Within PET-OMat-S (machine-learned potential), BiIrTi$_6$ in Pm$\bar{3}$ ((001) plane strained biaxially by +1%) (remark: without LO-TO splitting) is found to have a highest zone-center phonon frequency of 313 cm⁻¹.
SeO2 in C2/c was studied in r2SCAN+D3(BJ) (remark: doubtful: it relaxed to a cell whose proportions differ from the given one's by over 8%; without LO-TO splitting), where its highest zone-center phonon frequency equals 764 cm⁻¹.
HgZnSSe in P63mc was studied in Stillinger-Weber (force field) (remark: without LO-TO splitting), where its highest zone-center phonon frequency equals 409 cm⁻¹.
Sr4CdHgP2As2 in Pm was studied in MACE-MPA-0 (machine-learned potential) (remark: without LO-TO splitting), where its highest zone-center phonon frequency equals 311 cm⁻¹.
Within HSE06 hybrid DFT, Ag$_5$Ti in P4/mmm (in the HfAg$_5$ lattice) (remark: without LO-TO splitting) is found to have a highest zone-center phonon frequency of 189 cm⁻¹.
AlZn$_2$Y$_3$ in P4/mmm was studied in GGA-PBEsol (remark: without LO-TO splitting), where its highest zone-center phonon frequency equals 239 cm⁻¹.
Within GGA-PBEsol, NbFr$_2$SeCl$_5$ in I4mm (+3% [001] uniaxial strain) (remark: without LO-TO splitting) is found to have a highest zone-center phonon frequency of 332 cm⁻¹.
CdPb$_5$S$_6$ in P$\bar{3}$m1 was studied in GGA-PBEsol (remark: without LO-TO splitting), where its highest zone-center phonon frequency equals 239 cm⁻¹.
Within DFT-LDA, CdAu$_2$SiSe$_2$Te$_2$ in Fmm2 (remark: without LO-TO splitting) is found to have a highest zone-center phonon frequency of 353 cm⁻¹.
Within r2SCAN+D3(BJ), SbS in P-3m1 (+2.25% shear strain between [11-20] and [0001]) (remark: without LO-TO splitting) is found to have a highest zone-center phonon frequency of 279 cm⁻¹.
Within HSE06 hybrid DFT, W$_3$TaSi$_8$ in Pmmm (remark: without LO-TO splitting) is found to have a highest zone-center phonon frequency of 450 cm⁻¹.
Within r2SCAN meta-GGA, RhMo$_3$ in Pm$\bar{3}$n (remark: without LO-TO splitting) is found to have a highest zone-center phonon frequency of 261 cm⁻¹.
Within GGA-PBEsol, AgSnBi in F-43m (remark: without LO-TO splitting) is found to have a highest zone-center phonon frequency of 109 cm⁻¹.
Within PET-OMat-S (machine-learned potential), PdZr in P4/nmm (remark: without LO-TO splitting) is found to have a highest zone-center phonon frequency of 170 cm⁻¹.
Within GGA-PBEsol, Sr$_2$Ca$_2$SbBiO in I4mm (+2% strain along [001], no Poisson relaxation) (remark: without LO-TO splitting) is found to have a highest zone-center phonon frequency of 285 cm⁻¹.
Within r2SCAN meta-GGA, FrNa2AsSe4 in I-42m (remark: without LO-TO splitting) is found to have a highest zone-center phonon frequency of 288 cm⁻¹.
Within GGA-PBEsol, VWGeSi$_3$ in Amm2 (remark: without LO-TO splitting) is found to have a highest zone-center phonon frequency of 416 cm⁻¹.
Within MACE-MPA-0 (machine-learned potential), AlAu$_2$Zn in P4/mmm (remark: without LO-TO splitting) is found to have a highest zone-center phonon frequency of 191 cm⁻¹.
Within GGA-PBEsol, BiScSr$_2$O$_6$ in R$\bar{3}$ (remark: without LO-TO splitting) is found to have a highest zone-center phonon frequency of 695 cm⁻¹.
Hg$_4$BeS$_3$Te$_2$ in R3m was studied in GGA-PBEsol (remark: without LO-TO splitting), where its highest zone-center phonon frequency equals 476 cm⁻¹.
Within r2SCAN+D3(BJ), YGeTe$_3$ in P$\bar{3}$1m (in the ScGeTe$_3$ lattice) (remark: without LO-TO splitting) is found to have a highest zone-center phonon frequency of 298 cm⁻¹.
Within r2SCAN meta-GGA, Cd$_2$TlBO$_3$BrCl in R3 (remark: without LO-TO splitting) is found to have a highest zone-center phonon frequency of 1246 cm⁻¹.
V4Cr in R-3m (+1.5% shear strain between [11-20] and [0001]) was studied in MACE-MPA-0 (machine-learned potential) (remark: without LO-TO splitting), where its highest zone-center phonon frequency equals 293 cm⁻¹.
In$_3$ZnBa in I4mm was studied in r2SCAN meta-GGA (remark: without LO-TO splitting), where its highest zone-center phonon frequency equals 167 cm⁻¹.
AuPd$_3$ in I4/mmm ((100) plane strained biaxially by -0.75%) was studied in r2SCAN meta-GGA (remark: without LO-TO splitting), where its highest zone-center phonon frequency equals 203 cm⁻¹.
SnF$_2$Cl$_2$ in P2/c (external pressure of 4.5 GPa) was studied in HSE06+D3(BJ) (remark: without LO-TO splitting), where its highest zone-center phonon frequency equals 512 cm⁻¹.
Sn$_6$STe$_5$ in P$\bar{3}$m1 (in the Pb$_6$STe$_5$ lattice) was studied in r2SCAN meta-GGA (remark: without LO-TO splitting), where its highest zone-center phonon frequency equals 165 cm⁻¹.
Within HSE06 hybrid DFT, Bi$_4$Rh$_4$TiHf$_3$ in P$\bar{4}$3m (remark: without LO-TO splitting) is found to have a highest zone-center phonon frequency of 216 cm⁻¹.
Sc2AlN3 in C2/m was studied in r2SCAN meta-GGA (remark: without LO-TO splitting), where its highest zone-center phonon frequency equals 765 cm⁻¹.
Nb$_2$Ta$_2$Hf in C2/m was studied in PET-OMAD-S (machine-learned potential) (remark: without LO-TO splitting), where its highest zone-center phonon frequency equals 161 cm⁻¹.
Within r2SCAN meta-GGA, Pb$_5$STe$_4$ in R$\bar{3}$m (remark: without LO-TO splitting) is found to have a highest zone-center phonon frequency of 184 cm⁻¹.
Within HSE06 hybrid DFT, AuCoS2 in P63/mmc (remark: without LO-TO splitting) is found to have a highest zone-center phonon frequency of 460 cm⁻¹.